When cubic PdPt3In4 [No. 229] (+1.5% uniaxial strain along [110]) is calculated with BLYP, the density of states within about 0.2 eV of the Fermi level is 0.372 states/eV per atom.
When hexagonal niobium monocarbide [No. 187] (+1.6% uniaxial strain along [0001], other dimensions held) is calculated with HSE06, the density of states within about 0.2 eV of the Fermi level is 0.615 states/eV per atom.
We ran MS-PBEl on orthorhombic Mg2Pt4B [No. 65] (-2% biaxial strain in the (001) plane) and found that its density of states within about 0.2 eV of the Fermi level is 0.299 states/eV per atom.
When cubic Sr2RuAlO6 [No. 225] (+1% biaxial strain in the (001) plane) is calculated with PBEsol (remark: not the ground state), the density of states within about 0.2 eV of the Fermi level is 0.297 states/eV per atom, the spin polarisation near the Fermi level is 12.33 %, the largest spin moment on one atom is 1.227 μB, the energy relative to the unstrained cell is 2.145 meV/atom and the mean in-plane stress, positive in tension is 3.180 GPa.
We ran r2SCAN on monoclinic ordered Sn0.5Ge0.5As0.75P0.25 [No. 5] and found that its density of states within about 0.2 eV of the Fermi level is 0.251 states/eV per atom.
When tetragonal Zr4MoN4 [No. 87] (+1.5% biaxial strain in the (001) plane) is calculated with r2SCAN, the density of states within about 0.2 eV of the Fermi level is 0.245 states/eV per atom, the energy relative to the unstrained cell is 9.768 meV/atom and the mean in-plane stress, positive in tension is 8.040 GPa.
We ran LDA on monoclinic PtVMoS6 [No. 8] (at 1 GPa) and found that its density of states within about 0.2 eV of the Fermi level is 0.342 states/eV per atom.
We ran rev-vdW-DF2 on sudovikovite (platinum diselenide) and found that its density of states within about 0.2 eV of the Fermi level is 0.280 states/eV per atom, its mean Fermi velocity is 4.310 10⁵ m/s and its energy relative to the P21/c structure is -137.0 meV/atom.
We ran LDA (VWN) on tetragonal Ir2CoAl3 [No. 123] and found that its density of states within about 0.2 eV of the Fermi level is 0.299 states/eV per atom and its largest spin moment on one atom is 0.000 μB.
We ran r²SCAN+rVV10 on wilkmanite (trinickel tetraselenide) [No. 12] and found that its density of states within about 0.2 eV of the Fermi level is 0.553 states/eV per atom.
When orthorhombic SrCaIrPtSn4 [No. 38] (-1% biaxial strain in the (001) plane) is calculated with r2SCAN, the density of states within about 0.2 eV of the Fermi level is 0.370 states/eV per atom, the energy relative to the unstrained cell is 2.544 meV/atom and the mean in-plane stress, positive in tension is -1.783 GPa.
We ran r2SCAN on orthorhombic V6TaMn [No. 65] and found that its density of states within about 0.2 eV of the Fermi level is 1.318 states/eV per atom.
When Cr3Ge [Pm-3n] (-3% biaxial strain in the (111) plane) is calculated with MS-B86bl (remark: doubtful: the average over energy may be far from the value at the Fermi level itself, and can even change the other way), the density of states within about 0.2 eV of the Fermi level is 0.696 states/eV per atom.
When hexagonal hafnium ditelluride [No. 186] (+0.8% biaxial strain in the (0001) plane) is calculated with r²SCAN+rVV10, the density of states within about 0.2 eV of the Fermi level is 0.164 states/eV per atom.
We ran HISS on 1T-SiTe2 [P-3m1] (remark: doubtful: the k-mesh, or the interpolation on it, may be too coarse) and found that its density of states within about 0.2 eV of the Fermi level is 0.269 states/eV per atom and its mean Fermi velocity is 5.494 10⁵ m/s.
When rhombohedral Zr6CAs [No. 148] is calculated with r2SCAN, the density of states within about 0.2 eV of the Fermi level is 0.514 states/eV per atom, the shear modulus (Hill average) is 37.39 GPa, the Young's modulus (Hill average) is 100.7 GPa, the elastic constant C11 is 169.8 GPa, the elastic constant C12 is 77.60 GPa and the elastic constant C13 is 73.90 GPa.
We ran LDA on cubic V7Ni [No. 229] and found that its density of states within about 0.2 eV of the Fermi level is 1.147 states/eV per atom.
When tetragonal La2NiCu [No. 123] is calculated with vdW-DF2, the density of states within about 0.2 eV of the Fermi level is 1.140 states/eV per atom and the mean Fermi velocity is 3.470 10⁵ m/s.
We ran PBEsol on orthorhombic ZrCuAl [No. 74] (on the lattice of TiCuAl) and found that its density of states within about 0.2 eV of the Fermi level is 1.008 states/eV per atom, its spin polarisation near the Fermi level is -0.55 % and its largest spin moment on one atom is 0.178 μB.
We ran SCAN on Ir2Rh3Ag [P3m1] and found that its density of states within about 0.2 eV of the Fermi level is 1.172 states/eV per atom.
We ran AM05 on hexagonal MoAu7 [No. 187] and found that its density of states within about 0.2 eV of the Fermi level is 0.644 states/eV per atom.
We ran LDA+SOC on monoclinic Ca2IrAlO6 [No. 12] and found that its density of states within about 0.2 eV of the Fermi level is 0.442 states/eV per atom and its largest spin moment on one atom is 0.000 μB.
When tetragonal Hf5Mo2 [No. 139] (on the lattice of Ti5Mo2) is calculated with r2SCAN, the density of states within about 0.2 eV of the Fermi level is 1.043 states/eV per atom.
When orthorhombic HgSnS2 [No. 38] is calculated with TASK, the density of states within about 0.2 eV of the Fermi level is 0.329 states/eV per atom and the mean Fermi velocity is 7.723 10⁵ m/s.